First-principles data

At the r2SCAN+rVV10 level, C18H18N2O2 in P-1 shows a first-neighbor distance r(H–N) of 1.02 Å, a first-neighbor distance r(C–H) of 1.08 Å, a first-neighbor distance r(C–O) of 1.22 Å, a distance between nearest carbon atoms of 1.35 Å and a first-neighbor distance r(C–N) of 1.35 Å. At the r2SCAN+rVV10 level, EuLaTe4 in No. 99 shows a distance between nearest tellurium atoms of 3.16 Å, a first-neighbor distance r(Eu–Te) of 3.26 Å and a first-neighbor distance r(La–Te) of 3.26 Å. According to DFT (r2SCAN), Ni4HoAs2 in No. 136 has a number of electrons in occupied 5d states per Ho atom of 2.4, a number of electrons in occupied 3d states per Ni atom of 8.9, a nickel 3d band centre (filled states only, Fermi level at zero) of -1.99 eV, a number of electrons in occupied 4s states per As atom of 1.5, an arsenic 4s band centre (filled states only, Fermi level at zero) of -12.54 eV and a number of electrons in occupied 4p states per As atom of 3.8. According to r2SCAN+rVV10 shifted to the HSE06 gap, Ag2GeBr4 in Fdd2 has an a-axis refractive index at 589 nm of 2.44, a refractive index n_b at 589 nm of 2.40 and a n (E ∥ c, λ = 589 nm) of 2.37. According to DFT (r2SCAN), Ni2Y3Ge7 in No. 65 has a resistivity–mean free path product along the worst axis of 36.5 ×10⁻¹⁶ Ω m². According to DFT (r2SCAN), CuNi4N in No. 15 has an average volume per atom of 10.1 Å³ per atom. At the r2SCAN+rVV10 level, GaAgI2Br2 in No. 1 shows a computed E_gap of 2.87 eV. According to r2SCAN+U+rVV10, CrCuTlCl6 in No. 5 has a Cu-site μ_spin magnitude (incl. SOC) of 0.58 μB and a Cr-site μ_spin magnitude (incl. SOC) of 2.71 μB. According to DFT (r2SCAN), ZrKRbF6 in No. 163 has a number of electrons in occupied 4p states per Rb atom of 6.0, a Rb 4p-band center vs. VBM (occupied states) of -6.12 eV, a number of electrons in occupied 3p states per K atom of 6.0, a K 3p-band center vs. VBM (occupied states) of -8.91 eV, a number of electrons in occupied 4d states per Zr atom of 1.5 and a Zr 4d-band center vs. VBM (occupied states) of -1.80 eV. According to DFT (r2SCAN), Sn4ZnCu3Sr2 in No. 115 has a resistivity–mean free path product along the worst axis of 27.6 ×10⁻¹⁶ Ω m². According to DFT (r2SCAN), AlZn4Cu3La2 in No. 115 has a ρ of 6.76 g cm⁻³. According to DFT (r2SCAN), Cs4TeO5 in I4 has an effective mass of conduction electrons within the a–b plane of 0.55 m0 and a c-axis electron effective mass of 0.57 m0. According to DFT (r2SCAN), LaPt4Zn6 in P-6m2 has an average volume per atom of 16.9 Å³ per atom. At the r2SCAN + SOC level, FeRbSeS in No. 12 shows a MAE density of 0.63 MJ/m³ and a magnetocrystalline anisotropy energy of 0.43 meV per magnetic atom. At the DFT (r2SCAN) level, AgVZr2 in No. 123 shows a magnetic moment of 0.00 Bohr magnetons per atom. At the r2SCAN+U+rVV10 level, ScMnBr6 in No. 12 shows a first-neighbor distance r(Mn–Br) of 2.50 Å and a first-neighbor distance r(Sc–Br) of 2.58 Å. According to r2SCAN+rVV10, dipotassium polonide in No. 225 has an E_form of -1.06 eV atom⁻¹. According to r2SCAN+rVV10, C26H36N2O2 in No. 2 has an electric field gradient (EFG) V_zz at oxygen nuclei of 14.0 ×10²¹ V/m², an asymmetry parameter of the electric field gradient at O of 0.71, a modulus of the oxygen nuclear quadrupole coupling e²Qq/h of 8.65 MHz, a highest O NQR frequency of 2.40 MHz, an electric field gradient (EFG) V_zz at nitrogen nuclei of -10.5 ×10²¹ V/m² and an asymmetry parameter of the electric field gradient at N of 0.04. At the DFT (r2SCAN) level, Ir2TaZr in No. 38 shows an E_form of -0.79 eV atom⁻¹. According to DFT (r2SCAN), Pd6NiCo2 in No. 69 has a mean Bader charge on cobalt atoms of 0.52 e, a mean Bader charge on nickel atoms of 0.27 e and a mean Bader charge on palladium atoms of -0.22 e. At the DFT (r2SCAN) level, Mo4Hf9Si in No. 194 shows a Hf 5d partial density of states at the Fermi level per eV per Hf atom of 0.55, a Mo 4d partial density of states at the Fermi level per eV per Mo atom of 0.54 and a Si 3p partial density of states at the Fermi level per eV per Si atom of 0.21. According to r2SCAN+U, iron(III) phosphate in No. 7 has a magnetic moment of 0.00 Bohr magnetons per atom. According to DFT (r2SCAN), Cu3MgSr2Ge4 in No. 115 has a Sr 4d partial density of states at the Fermi level per eV per Sr atom of 0.30, a Cu 3d partial density of states at the Fermi level per eV per Cu atom of 0.16, a Ge 4s partial density of states at the Fermi level per eV per Ge atom of 0.047 and a Ge 4p partial density of states at the Fermi level per eV per Ge atom of 0.59. At the r2SCAN+U+rVV10 level, Fe2Cs3Cl9 in No. 164 shows a K_0 of 22 GPa. According to DFT (r2SCAN), HfPd9Sn2 in P4/mmm has a reflectance trough wavelength of 600 nm and a reflectivity at the dip of 59 %. At the DFT (r2SCAN) level, Fe3Rh4Ge in P4/mmm shows a first-neighbor distance r(Fe–Rh) of 2.58 Å and a first-neighbor distance r(Rh–Ge) of 2.58 Å. At the DFT (r2SCAN) level, DyPd2Ge in Pnma shows an ε_1 at 633 nm of 3.2 and an absorptive part ε_2 of the complex permittivity for 633 nm light of 24. At the DFT (r2SCAN) level, PbLiP3O9 in No. 2 shows an elastic stiffness C11 of 159 GPa, an elastic stiffness C12 of 33.9 GPa, an elastic stiffness C13 of 28.6 GPa, an elastic stiffness C22 of 96.7 GPa, an elastic stiffness C23 of 19.6 GPa and an elastic stiffness C33 of 66.0 GPa. At the r2SCAN+rVV10 level, Ba3Al2P4 in Pnma shows a slope of E_g versus pressure of -20.0 meV/GPa, a computed slope of E_g versus the natural logarithm of volume of 0.94 eV, a computed hydrostatic deformation potential of the lowest direct gap (dE/d ln V) of 0.75 eV and a bulk modulus of elasticity of 47.2 GPa. According to r2SCAN+rVV10, GaY4Te3 in No. 13 has a mean Bader charge on yttrium atoms of 1.66 e, a mean Bader charge on gallium atoms of -2.22 e and a mean Bader charge on tellurium atoms of -1.48 e. At the r2SCAN+rVV10 level, C28H30MnN6O8S2 in No. 2 shows an elastic stiffness C11 of 16.4 GPa, an elastic stiffness C12 of 7.4 GPa, an elastic stiffness C13 of 13.5 GPa, an elastic stiffness C22 of 28.3 GPa, an elastic stiffness C23 of 15.1 GPa and an elastic stiffness C33 of 30.7 GPa. According to DFT (r2SCAN), PbInGaF6 in P312 has an electron effective mass m* of 1.90 m0.